Computed values

crystal & symmetry & functional & largest squared electromechanical coupling factor for thickness-shear vibration [%] & thin-film piezo coefficient e31f (max.) [C/m2] & maximum energy harvesting figure of merit [GPa] \\
\hline
GeV4S8 & F-43m & r2SCAN+U and PBEsol+U & 0.5 & 0.22 & 0.4 \\
GaAlSb2 & R3m & r2SCAN+rVV10 and r2SCAN & 0.5 & 0.16 & 0.2 \\